Computed values

According to PET-MAD-S 1.6 (machine-learned potential), MgCaCs2Sb2 (space group P-4m2) has a lowest optical phonon at the zone centre (negative if imaginary) of 48.31 cm⁻¹, a mean lattice thermal conductivity at 300 K of 1.483 W/(m K), a lattice thermal conductivity across the c axis at 300 K of 1.739 W/(m K), a lattice thermal conductivity along the c axis at 300 K of 0.971 W/(m K) and a mean lattice thermal conductivity at 300 K with a single isotope of each element of 1.491 W/(m K).
At the MACE-MPA-0+D3(BJ) (machine-learned potential) level, Al4CS4 (space group Cmc21) shows a formation energy of -0.81 eV per atom.
According to GGA-PBEsol, ordered HgSe0.75Te0.25 (space group R-3m) has a lowest optical phonon at the zone centre (negative if imaginary) of -27.82 cm⁻¹.
According to BEEF-vdW, Mn2FeZn (space group P4/mmm) has a density of states within about 0.2 eV of the Fermi level of 0.963 states/eV per atom, a mean Fermi velocity of 2.246 10⁵ m/s, a spin polarisation near the Fermi level of 21.24 % and a largest spin moment on one atom of 2.551 μB.
According to r²SCAN, PtSrTeO6 (space group P312) (biaxial ε_∥ = -3%, (0001) plane) has a static dielectric constant of 8.4.
At the SevenNet-0 (machine-learned potential) level, K2HfRuO6 (space group Fm-3m) shows a formation energy of -1.98 eV per atom.
According to HSE06, IrRuMo3Nb3 (space group Pmm2) has a calculated band gap of 0.00 eV.
According to r²SCAN, Pt2TiYCa (space group I-4m2) (at the lattice parameters of CaScTiPt2) has a resistivity from phonons at 300 K (in the basal plane) of 60.94 μΩ cm, a resistivity from phonons at 300 K (along c) of 57.44 μΩ cm, an electron-phonon coupling constant λ of 0.467 and an electrons' mean free path at 300 K of 3.342 nm.
At the r2SCAN+rVV10 level, NbTaSc6O2 (space group Fm-3m) shows a formation energy of -1.17 eV per atom.
In the lab, CdTe (F-43m) shows a band gap of 1.45 eV (298 K). At the LAK level, zinc-blende CdTe (space group F-43m) shows a calculated band gap of 1.34 eV.
According to PET-OMAD-S (machine-learned potential), Ga4InPAs4 (space group Cm) has a shear modulus (Hill average) of 34.55 GPa, a Young's modulus (Hill average) of 87.70 GPa, a highest zone-centre vibration of the computed cell of 340.1 cm⁻¹, a Poisson's ratio (Hill average) of 0.269, a Vickers hardness (empirical estimate) of 5.217 GPa and a longitudinal speed of sound in a polycrystal of 4.592 km/s.
According to r²SCAN, PdNiPt8 (space group P4/m) (remark: without LO-TO splitting) has a highest zone-center phonon frequency of 197 cm⁻¹.
According to r²SCAN, ZnLi2Ba3 (space group P4/mmm) has a density of 3.386 g/cm³, a mean distance to the nearest neighbour of 3.689 Å, a lattice constant a of 4.244 Å, a lattice constant c of 13.37 Å and a mean distance from the Li site to its 14 nearest neighbours of 4.055 Å.
At the r2SCAN+rVV10 level, CoYLa (space group Immm) (uniaxial [100] strain of -0.8%) shows a density of states within about 0.2 eV of the Fermi level of 0.808 states/eV per atom, an energy relative to the unstrained cell of 0.371 meV/atom and a uniaxial stress, positive in tension of -0.625 GPa.
According to r2SCAN+rVV10, Hg4CdS3Te2 (space group R3m) (at the lattice parameters of MgHg4S3Te2) has a calculated band gap of 0.00 eV.
According to BEEF-vdW, Mo2SiGe3 (space group Cm) has a calculated band gap of 0.00 eV.